Computed values

1. wurtzite AlN, Mo_Al, charge state -1, 4 unpaired electrons, free-carrier scattering neglected, defect concentration 1 × 10²⁰ cm⁻³, directionally averaged: r2SCAN + T-matrix and Boltzmann transport (remark: this method missed its lab check on dopants that give free carriers; the defect's scattering is probably a little low; leaves out scattering by the defect's spin or reorientation; rough, as an atom is too loosely held to be harmonic) κ_lat(200 K) 125 W/(m K), κ_lat(400 K) 87.9 W/(m K), κ_lat(600 K) 67.2 W/(m K)
2. wurtzite ZnO (P6_3mc, no. 186), Pt_Zn, charge -1, 1 unpaired electron, off-site Pt, no free-carrier scattering, 1×10²⁰ cm⁻³, direction-averaged: HSE06 (partly with r2SCAN force constants) + T-matrix and Boltzmann transport (remark: the same calculation in r2SCAN missed its lab check on dopants that give free carriers; the defect's scattering is probably a little low; leaves out scattering by the defect's spin or reorientation) κ_lat(200 K) 31.6 W/(m K), κ_lat(400 K) 18.7 W/(m K), κ_lat(600 K) 13.3 W/(m K)